Simulation summary

compound  system  functional  Ge–Br distance of the newly created bond at the product geometry [Å]  Ge–H distance of the newly created bond at the product geometry [Å]
(OH + H)/Ge(100)-(2×1) (one pair on each dimer, every OH on the same side of the row)  etch step (*Ge)2(*GeH)Ge(OH) + HBr(g) → (*Ge)2GeBr(OH) + *GeH2 (HBr breaking the Ge-Ge dimer bond), at the Ge whose 2.51 Å bond ruptures, initially bound to O at 1.80 Å and to Ge at 2.44, 2.45 and 2.51 Å, lateral cell area 1.28 nm²  r2SCAN+rVV10  2.36  1.52